S on C's site next to Si on C's site in C (Fd-3m) was studied in HSE06, where its binding energy E_b for (S_{C}-Si_{C})[+2] formed from S_{C}[+2] + Si_{C}[0] (> 0 is attractive) equals -0.53 eV, its binding energy E_b for (S_{C}-Si_{C})[+1] formed from S_{C}[+1] + Si_{C}[0] (> 0 is attractive) equals -0.59 eV, its binding energy E_b for (S_{C}-Si_{C})[0] formed from S_{C}[0] + Si_{C}[0] (> 0 is attractive) equals -0.20 eV and its binding energy E_b for (S_{C}-Si_{C})[-1] formed from S_{C}[-1] + Si_{C}[0] (> 0 is attractive) equals -0.01 eV.

A zinc divacancy in ZnTe was studied in r2SCAN (remark: v_Zn–v_Zn can rearrange into a lower defect), where its binding energy E_b for (V_{Zn}-V_{Zn})[-2] formed from V_{Zn}[-1] + V_{Zn}[-1] (> 0 is attractive) equals 0.07 eV, its binding energy E_b for (V_{Zn}-V_{Zn})[-3] formed from V_{Zn}[-2] + V_{Zn}[-1] (> 0 is attractive) equals -0.30 eV and its binding energy E_b for (V_{Zn}-V_{Zn})[-4] formed from V_{Zn}[-2] + V_{Zn}[-2] (> 0 is attractive) equals -1.41 eV.

Within PBE0, a zirconium atom occupying a hafnium lattice site paired with a missing hafnium atom in monoclinic HfO2 (P21/c, monoclinic) (remark: the host may rearrange around Zr_Hf–v_Hf(-1); the host may rearrange around v_Hf(-1)) is found to have a binding energy E_b for (Zr_{Hf}-V_{Hf})[-1] formed from Zr_{Hf}[0] + V_{Hf}[-1] (> 0 is attractive) of 0.09 eV.

Within HSE06, a fluorine atom occupying an oxygen lattice site paired with a zirconium atom occupying a silicon lattice site in α-quartz SiO2 (P3221, trigonal) is found to have a binding energy E_b for E_F at the VBM (> 0 is attractive) of 1.06 eV, a binding energy E_b for E_F at midgap (> 0 is attractive) of 1.06 eV and a binding energy E_b for E_F at the CBM (> 0 is attractive) of 0.64 eV.

Within HSE06, Al on Sn's site next to Ga on Sn's site in rutile SnO2 (P42/mnm) (remark: the host may rearrange around Al_Sn–Ga_Sn(+1); a lower state of Al_Sn–Ga_Sn(+1) may be missing) is found to have a binding energy E_b for E_F at the VBM (> 0 is attractive) of 0.90 eV.

A missing gallium atom paired with a hydrogen interstitial in GaSb was studied in HSE06, where its binding energy E_b for E_F at the VBM (> 0 is attractive) equals 1.13 eV, its binding energy E_b for E_F at midgap (> 0 is attractive) equals 1.54 eV and its binding energy E_b for neutral pair from neutral constituents (> 0 is attractive) equals 1.89 eV.

Within HSE06, a carbon atom occupying a nitrogen lattice site paired with a missing gallium atom in GaN (remark: C_N–v_Ga(0) can rearrange into a lower defect; C_N–v_Ga can rearrange into a lower defect) is found to have a binding energy E_b for neutral pair from neutral constituents (> 0 is attractive) of 2.85 eV.

Within PBE0, Mg on Zr's site next to Nb on Zr's site in monoclinic ZrO2 (P21/c) is found to have a binding energy E_b for (Mg_{Zr}-Nb_{Zr})[-1] formed from Mg_{Zr}[-2] + Nb_{Zr}[+1] (> 0 is attractive) of 0.55 eV, a binding energy E_b for (Mg_{Zr}-Nb_{Zr})[-2] formed from Mg_{Zr}[-2] + Nb_{Zr}[0] (> 0 is attractive) of 0.10 eV and a binding energy E_b for (Mg_{Zr}-Nb_{Zr})[-3] formed from Mg_{Zr}[-2] + Nb_{Zr}[-1] (> 0 is attractive) of -0.30 eV.

Within HSE06, a germanium atom occupying an aluminum lattice site paired with a lithium atom occupying an aluminum lattice site in AlN is found to have a binding energy E_b for (Ge_{Al}-Li_{Al})[+1] formed from Ge_{Al}[+1] + Li_{Al}[0] (> 0 is attractive) of 0.28 eV, a binding energy E_b for (Ge_{Al}-Li_{Al})[0] formed from Ge_{Al}[+1] + Li_{Al}[-1] (> 0 is attractive) of 0.73 eV and a binding energy E_b for (Ge_{Al}-Li_{Al})[-1] formed from Ge_{Al}[+1] + Li_{Al}[-2] (> 0 is attractive) of 1.19 eV.

Within r2SCAN, C on Ge's site next to a vacancy of Ge in diamond-cubic Ge (Fd-3m) is found to have a binding energy E_b for (C_{Ge}-V_{Ge})[0] formed from C_{Ge}[0] + V_{Ge}[0] (> 0 is attractive) of 0.12 eV, a binding energy E_b for (C_{Ge}-V_{Ge})[-1] formed from C_{Ge}[0] + V_{Ge}[-1] (> 0 is attractive) of 0.14 eV, a binding energy E_b for (C_{Ge}-V_{Ge})[-2] formed from C_{Ge}[0] + V_{Ge}[-2] (> 0 is attractive) of 0.13 eV and a binding energy E_b for (C_{Ge}-V_{Ge})[-3] formed from C_{Ge}[0] + V_{Ge}[-3] (> 0 is attractive) of 0.12 eV.

A silicon atom occupying an indium lattice site paired with a zinc atom occupying an indium lattice site in bixbyite In2O3 was studied in r2SCAN, where its binding energy E_b for (Si_{In}-Zn_{In})[+1] formed from Si_{In}[+1] + Zn_{In}[0] (> 0 is attractive) equals 0.28 eV and its binding energy E_b for (Si_{In}-Zn_{In})[0] formed from Si_{In}[+1] + Zn_{In}[-1] (> 0 is attractive) equals 0.52 eV.

A chlorine atom occupying a tellurium lattice site paired with a missing cadmium atom in CdTe was studied in r2SCAN, where its binding energy E_b for (Cl_{Te}-V_{Cd})[-1] formed from Cl_{Te}[+1] + V_{Cd}[-2] (> 0 is attractive) equals 1.02 eV.

Within HSE06, an aluminum atom occupying a zinc lattice site paired with an aluminum atom occupying a zinc lattice site in ZnO is found to have a binding energy E_b for E_F at the VBM (> 0 is attractive) of -0.60 eV, a binding energy E_b for E_F at midgap (> 0 is attractive) of -0.60 eV, a binding energy E_b for E_F at the CBM (> 0 is attractive) of -0.60 eV and a binding energy E_b for neutral pair from neutral constituents (> 0 is attractive) of -0.60 eV.

A silicon atom occupying a lanthanum lattice site paired with a zirconium atom occupying a lanthanum lattice site in hexagonal La2O3 (P-3m1, trigonal) was studied in HSE06 (remark: the host may rearrange around Si_La–Zr_La(-2)), where its binding energy E_b for E_F at the CBM (> 0 is attractive) equals 0.75 eV.

A carbon atom occupying a sulfur lattice site paired with an oxygen atom occupying a sulfur lattice site in 2H-MoS2 (P63/mmc, hexagonal) was studied in HSE06 (remark: C_S–O_S(-1) has its parts in two layers), where its binding energy E_b for E_F at midgap (> 0 is attractive) equals -0.03 eV and its binding energy E_b for E_F at the CBM (> 0 is attractive) equals -0.05 eV.

A silicon divacancy in zinc-blende Si0.5Ge0.5 (an ordered alloy) was studied in HSE06 (remark: v_Si–v_Si(-2) can rearrange into a lower defect; v_Si–v_Si can rearrange into a lower defect), where its binding energy E_b for (V_{Si}-V_{Si})[-2] formed from V_{Si}[-1] + V_{Si}[-1] (> 0 is attractive) equals 0.37 eV.

Oxygen on the nitrogen site paired with a hydrogen interstitial in sinoite (Si2N2O) was studied in HSE06, where its binding energy E_b for (O_{N}-H_{i})[0] formed from O_{N}[+1] + H_{i}[-1] (> 0 is attractive) equals 2.75 eV.

Within HSE06, a zirconium atom occupying a scandium lattice site paired with a missing scandium atom in cubic Sc2O3 is found to have a binding energy E_b for (Zr_{Sc}-V_{Sc})[-2] formed from Zr_{Sc}[+1] + V_{Sc}[-3] (> 0 is attractive) of 0.99 eV.

A missing nitrogen atom paired with a hydrogen interstitial in c-BN was studied in r2SCAN (remark: v_N–H_i(-1) can rearrange into a lower defect; v_N–H_i can rearrange into a lower defect; v_N can rearrange into a lower defect), where its binding energy E_b for (V_{N}-H_{i})[-1] formed from V_{N}[0] + H_{i}[-1] (> 0 is attractive) equals 4.11 eV.

Within HSE06, an aluminum atom occupying a silicon lattice site paired with a missing silicon atom in 3C-SiC (remark: Al_Si–v_Si(-1) can rearrange into a lower defect; Al_Si–v_Si can rearrange into a lower defect; v_Si can rearrange into a lower defect) is found to have a binding energy E_b for (Al_{Si}-V_{Si})[-1] formed from Al_{Si}[-1] + V_{Si}[0] (> 0 is attractive) of -0.10 eV.

A carbon atom occupying a silicon lattice site paired with a magnesium atom occupying a silicon lattice site in beta-Si3N4 was studied in HSE06, where its binding energy E_b for (C_{Si}-Mg_{Si})[0] formed from C_{Si}[0] + Mg_{Si}[0] (> 0 is attractive) equals 2.75 eV, its binding energy E_b for (C_{Si}-Mg_{Si})[-1] formed from C_{Si}[0] + Mg_{Si}[-1] (> 0 is attractive) equals 1.24 eV and its binding energy E_b for (C_{Si}-Mg_{Si})[-2] formed from C_{Si}[0] + Mg_{Si}[-2] (> 0 is attractive) equals 0.46 eV.

A silicon atom occupying an yttrium lattice site paired with a silicon atom occupying an yttrium lattice site in cubic Y2O3 was studied in HSE06 (remark: the host may rearrange around Si_Y–Si_Y(0)), where its binding energy E_b for (Si_{Y}-Si_{Y})[0] formed from Si_{Y}[-1] + Si_{Y}[+1] (> 0 is attractive) equals 1.08 eV.

Within r2SCAN, a carbon atom occupying an oxygen lattice site paired with a zirconium atom occupying an aluminum lattice site in α-Al2O3 (R-3c, rhombohedral) (remark: C_O–Zr_Al(-2) is lower with its parts further apart; C_O–Zr_Al(-2) has rearranged away from the named sites; the host may rearrange around C_O–Zr_Al(-2)) is found to have a binding energy E_b for (C_{O}-Zr_{Al})[-2] formed from C_{O}[-2] + Zr_{Al}[0] (> 0 is attractive) of 0.77 eV.

Within r2SCAN, a missing oxygen atom paired with a hydrogen interstitial in monoclinic Ga2O3 is found to have a binding energy E_b for (V_{O}-H_{i})[+3] formed from V_{O}[+2] + H_{i}[+1] (> 0 is attractive) of -0.50 eV.